First-principles data

We ran rVV10 on Ge3S4Se2 [No. 164] (remark: without LO-TO splitting) and found that its ω_max(Γ) is 359 cm^-1.

When Si3C2Ge [No. 119] is calculated with PBE, the heat of formation is 0.17 eV atom⁻¹.